monoclinic Cd₄SbPBr₂ (Pc, No. 7) by r2SCAN+rVV10 → energy of formation -0.40 eV per atom